Computed values

Formula & Symmetry & Case & Method & Computed bandgap [eV] \\
\hline
ordered In$_{1.5}$Ga$_{1.5}$As$_{2}$Bi & P3m1, trigonal & lattice fixed to that of In$_{3}$Ga$_{3}$As$_{4}$Sb$_{2}$ & LDA & 0.00 \\